hexagonal SiC (4H, P6₃mc) with 3.0×10²¹ Pb atoms/cm³ occupying 6.25% of the Si positions, charge-neutral periodic doping, hexagonal site bonded to 4 carbon atoms, cell fixed to the undoped r2SCAN lattice, dopant site symmetry 3m, no spin-orbit interaction by HSE06 on r2SCAN geometries (remark: not checked against measurements; another form is close in energy, and other methods may prefer it) → rms electron–defect scattering matrix element of the dopant multiplied by supercell volume Ω, for q = 1.18 Å⁻¹ at 0.00 eV from the conduction band edge 34 eV Å³
C-doped GaP (F-43m, 7.7×10²⁰ cm⁻³, 3.12% of Ga sites substituted), periodic charge-neutral doping, pristine r2SCAN lattice constants, SOC not included by r2SCAN (remark: not checked against measurements) → computed average in-gap impurity band energy relative to the VBM 1.39 eV, computed offset from the valence band maximum to the bottom of the in-gap dopant band 0.92 eV, computed top of the impurity band in the band gap, measured from the valence band maximum 1.52 eV, proportion of in-gap impurity band states occupied by electrons 50 %, percentage carbon character of the dopant-induced band in the gap 18 %, degree of localisation of the in-gap impurity band on the atoms neighbouring C 32 %
AlH(CH₃)₂* → AlH(CH₃)* + CH₃* on the Al/Ir-terminated IrAl(110) surface with 3.9 preadsorbed Al atoms/nm², slab area 1.02 × 10⁻¹⁴ cm² per cell by optB88-vdW//rev-vdW-DF2 (remark: this method puts whole depositions too far uphill; it may split as it lands; an adsorbed state may be short-lived) → reaction energy E_rxn, non-interacting separate adsorbates -1.11 eV
Ni-Al compound Ni₂Al₃ [P-3m1], random distribution of interstitial oxygen, 3.0 per 100 lattice sites, begun near sites of Ni, with those atoms pushed between the sites instead by r2SCAN on PBEsol geometries (remark: not fully relaxed) → electronic density of states at the Fermi energy, N(E_F) 0.28 states/(eV atom)
initially bare TiN(100), with N replaced by 3 Cl at 5.6 per nm², recoil ejection of TiCl3 from the surface, T = 0 K, supercell area 0.71 nm², outward normal recoil of the whole TiCl₃ species, with its Ti atom 1.39 Å deeper than the topmost atom and 2 Ti–Cl bonds to the surface by r2SCAN molecular dynamics (remark: not checked against measurements; may be off, as the trajectory didn't conserve energy well) → estimated outward kinetic energy of the ejected TiCl₄ after a recoil of 0.7788 eV 0.02 eV
aqueous cleavage of the Si-H bond of SiH-H on an edge of a ten-atom cage cut from silicon and capped with H, as on a (100) face (a cluster model of silicon) by HF with H3O⁺, 1 M pre-complexed etchant, +3 explicit H2O, direct reaction, no adduct formed by LC-ωPBE-D3(BJ)/SMD//B3LYP-D4 (remark: this method missed its lab check) → ΔG‡ at 25 °C (maximum rise in G from the reactants or any prior minimum) 100.4 kJ/mol, log10 of the pseudo-first-order Eyring rate constant per bond in s⁻¹ at 25 °C and 1 mol/L preassociated etchant -4.8
amorphous In-Ga oxide (In:Ga = 1:5), O atom (bonded to 2 In and 1 Ga; 3.78 Å from the defect) at interstitial H (charge -1; as H on metal; nearest metals Ga at 1.5 Å, Ga at 2.2 Å, Ga at 2.6 Å, Ga at 3.2 Å and Ga at 3.3 Å) by r2SCAN (remark: such values missed their lab check; a learned potential made the glass; usually not the lowest form at this charge) → nuclear quadrupole coupling constant C_Q of ¹⁷O 5.74 MHz, asymmetry parameter η of the electric field gradient tensor 0.44
7.6×10²⁰ cm⁻³ B-doped SiC (polytype 3C, F-43m, Si-site dopant fraction 1.56%), periodic charge-neutral doping, pristine r2SCAN lattice constants, SOC not included by HSE06 on r2SCAN geometries (remark: this method missed its lab check) → computed change in the gap between the host-like VBM and CBM on doping -0.060 eV
cubic GaAs, pair made of tin incorporated on the gallium sublattice and nitrogen incorporated on the arsenic sublattice, charge 0, spin 1/2, about C3v symmetry, nucleus: Ga with 4 As at 2.45 to 2.47 Å, 5.95 Å from the atom with the most spin, mean of 3 alike by HSE06 (remark: the isotropic part lacks core polarization) → smallest-magnitude principal value of the ⁶⁹Ga hyperfine tensor 30.4 MHz, gallium-69 hyperfine parameter along the principal axis of second-strongest coupling 30.5 MHz, gallium-69 hyperfine parameter along the principal axis of strongest coupling 33.5 MHz
RuCl₃/RuAl(110) with mixed Al/Ru termination by optB88-vdW//rev-vdW-DF2 (remark: the same calculation in rev-vdW-DF2 missed its lab check on binding energies; some starts fell apart, so it may be short-lived) → harmonic ΔG_ads at 200 °C, 10 Pa -3.35 eV, harmonic ΔG_ads at 300 °C, 10 Pa -3.05 eV, harmonic ΔG_ads at 400 °C, 10 Pa -2.76 eV
aluminum nitride (AlN) [P6₃mc], knocked-on aluminum atom, wurtzite phase, 106 eV PKA bonded to 4 N, 192 atoms, T = 0 K, launched ~3° off [0001] and 3° off the vector to a bonded neighbor, aimed to miss the N atom 1.9 Å ahead by 0.1 Å, one MD run by r2SCAN (remark: not checked against measurements) → trajectory's peak potential energy above that of the defect-free crystal 74.61 eV
a-InGaZnO₄ at a low density of 4.75 g/cm³, O atom (neighbours In at 2.13 Å (which has 4 O), In at 2.13 Å (5 O), Zn at 2.17 Å (4 O), In at 2.27 Å (5 O); 2.28 Å from the defect) at an O vacancy (charge +2; the missing O was bonded to 3 In and 1 Ga; nearest metals In at 2.4 Å, In at 2.6 Å, Ga at 2.7 Å, In at 3.0 Å and Zn at 3.6 Å), broadening width 1 eV, energies corrected to reproduce the experimental peak in ZnO by r2SCAN with a full core hole (remark: such values missed their lab check; a learned potential made the glass; the structure isn't a minimum in HSE06; includes a lasting rearrangement of the glass) → leading-edge position of the O K-edge XAS at σ_abs = 0.25 Mb 531.46 eV, centroid energy of the O K-edge absorption spectrum between 528 and 548 eV 538.10 eV, 1st peak energy in O K-XANES (of 3 peaks) 532.9 eV, E_peak (O K-edge XAS, 2nd of 3 peaks) 536.7 eV, position of the 3rd of 3 oxygen K-edge X-ray absorption peaks 540.0 eV
OH adsorbed on α-cristobalite SiO2(101) with 4.9 Cl per nm², coverage 0.61 per nm², reacted: its O on 1 Si, Cl came loose from the slab, and in the surface 1 Si-Cl bond opened by HSE06-D3//r2SCAN+rVV10 (remark: not checked against measurements; other products may be lower) → reactive adsorption energy from the gas (negative if exothermic) -1.20 eV
amorphous In-Zn oxide (In:Zn = 1:2), O atom (bonded to 3 In and 1 Zn; 3.46 Å from the defect) at an O vacancy (charge +2; the missing O was bonded to 2 In and 2 Zn; nearest metals Zn at 2.3 Å, Zn at 2.3 Å, In at 2.7 Å, In at 3.0 Å and Zn at 3.0 Å) by LAK on r2SCAN geometries (remark: such values missed their lab check; a learned potential made the glass) → nuclear quadrupole coupling constant C_Q of ¹⁷O 1.50 MHz
hafnon (HfSiO₄), lanthanum incorporated on the hafnium sublattice, charge 0, spin 1/2, about C1 symmetry, nucleus: Si with 4 O at 1.59 to 1.65 Å, 1.65 Å from the atom with the most spin by r2SCAN on HSE06 geometries (remark: the defect's images may have set the spin's place; the isotropic part lacks core polarization) → ²⁹Si Fermi contact term 24.1 MHz, anisotropic HF interaction constant b for ²⁹Si (defined by A∥ = a + 2b) -0.69 MHz
N replacing O near the interface of an amorphous HfO₂ layer on amorphous In₂O₃, at a depth of 0.6 Å in amorphous In₂O₃ from interface 1 by HSE06 (remark: one site in one model; one charge is only metastable; the glass itself may hold the carrier; includes a wider rearrangement of the stack; this method missed its lab check) → (+4/+3) charge transition level above the a-In₂O₃ VBM 2.36 eV, (+2/+1) charge transition level above the a-In₂O₃ VBM 2.49 eV, (+2/-1) charge transition level above the a-In₂O₃ VBM 2.26 eV, (+1/0) charge transition level above the a-In₂O₃ VBM 2.08 eV
Ga-Zn-O in the amorphous phase (Ga:Zn at. ratio 1:1), O atom (bonded to 3 Ga at 1.85 to 1.89 Å), quenched structure 6, no defects by LAK on r2SCAN geometries (remark: such values missed their lab check; a learned potential made the glass) → nuclear quadrupole coupling constant C_Q of ¹⁷O 6.01 MHz
the aqueous cleavage of the Si-O bond of Si(CH2CH2CF3)(OH)2-OSiH3 (a cluster model of a low-k film or a silane's monolayer) by H3PO4, 3 further explicit waters, etchant at 1 mol/L, associative path by r2SCAN-D4/SMD//B3LYP-D4 (remark: this method missed its lab check) → G_rel of the reactant complex (RC) at 25 °C, with the infinitely separated reactants set to zero 8.6 kJ/mol, relative Gibbs free energy of TS1 (Si-O bond forming and 2 H transfers, 25 °C, separated reactants set to zero) 72.3 kJ/mol, ΔG of the adduct intermediate with respect to the separate reactants at 25 °C 67.2 kJ/mol, relative free energy of the product complex (PC) at 25 °C, with the sum of the isolated reactants set to zero 18.1 kJ/mol
Ni interstitial in hydrogenated amorphous silicon carbonitride (a-SiCN:H, 21 at.% H), charge state +3, averaged over the lowest-energy site in each cell by r2SCAN (remark: this method missed its lab check; the glass is a bond-switching model; the guest binds to a flaw of the glass in some cells; charge or spin leaves the guest in some cells) → minimum interatomic distance to Ni 1.84 angstrom
interstitial-type O defect near the interface of an orthorhombic Hf₀.₅Zr₀.₅O₂(100) layer on non-crystalline SiO₂, 0.2 Å into the orthorhombic Hf0.5Zr0.5O2 from interface 1, bonded to 1 Hf + 2 Zr at charge +1, bonded to 1 Hf + 2 Zr at charge -2 by r2SCAN (remark: one site in one model; the defect moves or rebonds away from this site; the same calculation in HSE06 missed its lab check) → defect effective U parameter centered on charge state 0 0.79 eV, defect effective U parameter centered on charge state -1 -1.25 eV
a-InGaZnO (In:Ga:Zn = 3:1:2), O atom (neighbours Zn at 1.95 Å (which has 4 O), Zn at 2.14 Å (4 O), In at 2.16 Å (5 O), In at 2.25 Å (5 O); 2.63 Å from the defect) at an O vacancy (charge 0; the missing O was bonded to 1 In and 3 Zn; nearest metals In at 1.7 Å, Zn at 2.0 Å, Zn at 2.3 Å, Zn at 2.5 Å and Zn at 3.4 Å), broadening width 1 eV, energies corrected to reproduce the experimental peak in ZnO by LAK with a full core hole on r2SCAN geometries (remark: not checked against measurements; a learned potential made the glass; it may ionize in a larger cell) → X-ray absorption cross-section σ at O K-edge peak 1 of 3 0.89 Mb, maximum cross-section σ_max of O K-edge absorption peak 2 of 3 0.75 Mb, O K-edge XAS peak height (absolute cross section, 3rd of 3 peaks) 0.56 Mb
RhH(PF₃)₄* dissociation into RhH(PF₃)₃* and PF₃* on Rh(111) with 5.7 preadsorbed NH per nm², slab area 1.57 × 10⁻¹⁴ cm² per cell by harmonic transition-state theory on r2SCAN+rVV10//rev-vdW-DF2 (remark: the same calculation in rev-vdW-DF2 missed its lab check on clean surfaces' barriers; any barrier to entering the layer is left out; the slab's lower magnetic state isn't used; may be too fast, as any rise to the separated fragments isn't counted) → log10 of the reactive sticking coefficient at 300 °C, neglecting site blocking by the layer 0.0
a-InGaZnO (In:Ga:Zn = 5:1:6), nearest metal to an H on metal at an O vacancy holding one H (charge -1; with two electrons trapped on metals) by LAK on r2SCAN geometries (remark: such values missed their lab check; a learned potential made the glass; most sites may ionize in a larger cell; some sites aren't minima in HSE06; some sites include a lasting rearrangement of the glass; most sites are probably less stable than at charge +1) → ⁶⁷Zn QCC magnitude (C_Q), avg. of 13 sites where the metal is Zn 18.8 MHz, ⁶⁷Zn NMR quadrupolar coupling magnitude abs(C_Q), lowest of 13 Zn sites 7.0 MHz, maximum absolute nuclear quadrupole coupling constant C_Q of zinc-67 among 13 sites where that atom is zinc 29.3 MHz, ⁶⁷Zn C_Q magnitude std. dev. (1σ, 13 Zn sites) 6.0 MHz
corundum (Al₂O₃), pair made of an oxygen-site vacancy and magnesium incorporated on the aluminum sublattice, μ_tot(q = 0) = 1 μB, μ_tot(q = -1) = 0 μB by r2SCAN (remark: such barriers missed their lab check, and real ones can be far lower) → E_b,n (classical, CC diagram, q = 0 before capture) 0.54 eV, E_b (Marcus), electron capture, q = 0 0.44 eV, nonradiative hole capture barrier in the Marcus approximation, charge state -1 before capture 0.88 eV